Simulation summary

CuZn$_{2}$SeO$_{6}$ (C2/c, monoclinic) by r2SCAN -> m$_{h}$ at 3° to [001] 23 m0
FrHgPuSe$_{3}$ (Cmcm, orthorhombic) by r2SCAN+rVV10 -> c-axis hole effective mass 0.54 m0, hole effective mass along a 2.2 m0, hole effective mass along [010] 11 m0
SrLaAuTe$_{2}$S (Cmcm, orthorhombic) by r2SCAN+rVV10 -> hole effective mass along a 0.47 m0, hole effective mass along [010] 0.65 m0, c-axis hole effective mass 1.5 m0
Sr2GaAlSe5 (Cmc21) by r2SCAN+rVV10 -> hole effective mass along a 0.46 m0, c-axis hole effective mass 1.3 m0, hole effective mass along [010] 2.5 m0
KMnBi (P4/nmm, tetragonal) by r2SCAN+rVV10 -> hole effective mass in the ab plane 0.45 m0
Sr7H12Br2 (P-6) by r2SCAN -> hole effective mass in the ab plane 12 m0, c-axis hole effective mass 1.4 m0
alpha-cristobalite germania by r2SCAN -> hole effective mass in the ab plane 3.8 m0, c-axis hole effective mass 3.7 m0
LaVN$_{3}$ (P1, triclinic) by r2SCAN -> m$_{h}$* (6° from b) 2.0 m0, hole mass along an axis tilted 14° from [101] 3.4 m0, hole effective mass at 19 degrees from the direction perpendicular to the bc plane 5.2 m0
C8H9N3S (P21) by r2SCAN+rVV10 -> hole effective mass along a 2.8 m0, hole effective mass along [010] 33 m0, out-of-plane hole effective mass (⊥ ab) 45 m0
C9H14AgN3O5 (P-1) by r2SCAN+rVV10 -> hole effective mass along a 1.4 m0, m$_{h}$* (10° from b) 2.2 m0
C3H10CdNO7P (Cc) by r2SCAN+rVV10 -> m$_{h}$* (⊥ bc plane) 3.9 m0, hole effective mass along [010] 18 m0, c-axis hole effective mass 38 m0
BaMg$_{2}$P$_{2}$ (I4/mmm, tetragonal) by r2SCAN -> hole effective mass in the ab plane 0.93 m0, c-axis hole effective mass 0.35 m0
InZrF5 (C2/c) by r2SCAN -> out-of-plane hole effective mass (⊥ ab) 0.89 m0, hole effective mass along [010] 2.7 m0, hole effective mass along a 5.5 m0
EuCO3 (Pnma) by r2SCAN -> hole effective mass along [010] 27 m0, c-axis hole effective mass 28 m0
LiInSe$_{2}$ (lithium indium selenide) (R$\bar{3}$m, rhombohedral) by r2SCAN -> hole effective mass in the ab plane 0.54 m0, c-axis hole effective mass 1.4 m0
Mg5Se4S (Immm) by r2SCAN -> hole effective mass along a 0.29 m0, hole effective mass along [010] 1.1 m0, c-axis hole effective mass 14 m0
UTeO5 (Pbcm) by r2SCAN+rVV10 -> hole effective mass along [010] 1.6 m0, hole effective mass along a 2.7 m0, c-axis hole effective mass 3.7 m0
K3Sc2UTe6 (C2/m) by r2SCAN+rVV10 -> hole effective mass along [010] 10 m0, hole effective mass along a 14 m0
C$_{13}$H$_{14}$N$_{4}$S (Pc, monoclinic) by r2SCAN+rVV10 -> hole effective mass at 5° from the a axis 49 m0
Eu3YV4O16 (C222) by r2SCAN -> hole effective mass along a 10 m0, c-axis hole effective mass 23 m0, hole effective mass along [010] 27 m0
SrZnSn(PO4)2 (P-1) by r2SCAN -> hole effective mass along a 1.3 m0, m$_{h}$* (8° from b) 45 m0
FrRbO$_{2}$ (C2/c, monoclinic) by r2SCAN+rVV10 -> hole effective mass along [010] 3.5 m0, hole mass along an axis tilted 2° from [10$\bar{1}$] 3.8 m0, hole mass along an axis tilted 4° from [101] 6.0 m0
Fr$_{3}$Sb$_{2}$Br$_{9}$ (P$\bar{3}$m1, trigonal) by r2SCAN+rVV10 -> hole effective mass in the ab plane 2.0 m0, c-axis hole effective mass 0.43 m0
GdBiV2O8 (I-4m2) by r2SCAN -> hole effective mass in the ab plane 2.1 m0, c-axis hole effective mass 1.0 m0
TlICl (I4/mmm) by r2SCAN+rVV10 -> hole effective mass in the ab plane 1.2 m0
C$_{7}$H$_{12}$ClNO$_{3}$S (P$\bar{1}$, triclinic) by r2SCAN+rVV10 -> hole effective mass at 7° from the a axis 2.6 m0, hole effective mass at 20° from the normal to the ab plane 5.2 m0, hole mass along an axis tilted 25° from [01$\bar{1}$] 45 m0
Ra2ZrSe4 (I4/mmm) by r2SCAN+rVV10 -> hole effective mass in the ab plane 1.1 m0, c-axis hole effective mass 0.71 m0
CsAg$_{2}$Cl$_{3}$ (Immm, orthorhombic) by r2SCAN+rVV10 -> hole effective mass along [010] 0.42 m0, hole effective mass along a 3.3 m0
SrLaPS (R3m) by r2SCAN+rVV10 -> hole effective mass in the ab plane 1.0 m0, c-axis hole effective mass 1.1 m0
Na$_{2}$AgYF$_{6}$ (P2$_{1}$/c, monoclinic) by r2SCAN -> hole effective mass along a 5.8 m0, hole effective mass along [010] 6.4 m0
Cs$_{3}$TbTm$_{2}$Te$_{6}$ (C2/m, monoclinic) by r2SCAN+rVV10 -> hole effective mass along [010] 0.37 m0, hole effective mass along a 0.37 m0, out-of-plane hole effective mass (⊥ ab) 2.8 m0
In$_{2}$Sn$_{2}$S$_{5}$ (C2/m, monoclinic) by r2SCAN+rVV10 -> hole mass along an axis tilted 14° from [10$\bar{1}$] 0.14 m0, hole effective mass at 34° from the normal to the ab plane 0.34 m0, hole effective mass along [010] 1.0 m0